Simulation summary

HSE06 gives CaSiO2S [P4mm, no. 99] a computed band gap of 2.5 eV.
MS0 predicts that Li2RaPbSe4 [I-42m, no. 121] has a volume of 29 Å³/atom.
LDA predicts that YTlSnI6 [P312, no. 149] has a computed smallest direct gap of 2.604 eV.
HSE06 predicts that W4Rh [I4/mmm, no. 139] has a computed band gap of 0.0 eV.